DFT-PBEsol predicts that SrAgAl (P-62m) has a lowest optical phonon at the zone centre (negative if imaginary) of 49.65 cm⁻¹. PET-OMat-S (machine-learned potential) gives inverse perovskite La3InN (under biaxial strain of +3% in the (001) plane) a lowest optical phonon at the zone centre (negative if imaginary) of 69.61 cm⁻¹. SevenNet-0 (machine-learned potential) gives Mn2Fe4SiGe (P4/mmm) a lowest optical phonon at the zone centre (negative if imaginary) of 88.54 cm⁻¹. SevenNet-l3i5 (machine-learned potential) gives SrHgS2O8 (R-3) a lowest optical phonon at the zone centre (negative if imaginary) of 40.23 cm⁻¹. PET-OMAD-S (machine-learned potential) predicts that AlCuSSe (C2/m) has a lowest optical phonon at the zone centre (negative if imaginary) of 56.65 cm⁻¹. PET-OMat-S (machine-learned potential) gives MgCd3S2TeSe (Pm) a lowest optical phonon at the zone centre (negative if imaginary) of 30.60 cm⁻¹. DFT-PBEsol gives YbLa2O4I (P4/mmm) a lowest optical phonon at the zone centre (negative if imaginary) of 44.65 cm⁻¹. MACE-MPA-0 (machine-learned potential) gives Sc6ZrNb (Pmm2) a lowest optical phonon at the zone centre (negative if imaginary) of 92.96 cm⁻¹. rigid-ion Morse (force field) predicts that CaGe4O9 (C2) has a lowest optical phonon at the zone centre (negative if imaginary) of 79.63 cm⁻¹. PET-OMat-S (machine-learned potential) gives Mg3HgS3Se (Amm2) a lowest optical phonon at the zone centre (negative if imaginary) of 34.32 cm⁻¹. PET-OMat-S (machine-learned potential) gives Mn2AlGa (P4/mmm) a lowest optical phonon at the zone centre (negative if imaginary) of -65.61 cm⁻¹. DFT-HSE06 gives Pt7Pd2 (P-62m) a lowest optical phonon at the zone centre (negative if imaginary) of -84.61 cm⁻¹. PET-OMat-S (machine-learned potential) gives Co2Sn3Pb (Pn-3m) a lowest optical phonon at the zone centre (negative if imaginary) of 51.97 cm⁻¹. DFT-HSE06 gives Hf3NbCN3 (Amm2) a lowest optical phonon at the zone centre (negative if imaginary) of 95.28 cm⁻¹. PET-OMAD-S (machine-learned potential) gives TiTa2W4 (C2/m) a lowest optical phonon at the zone centre (negative if imaginary) of 100.2 cm⁻¹. Stillinger-Weber (force field) predicts that Cd4HgZnSe6 (P3m1) has a lowest optical phonon at the zone centre (negative if imaginary) of 28.67 cm⁻¹.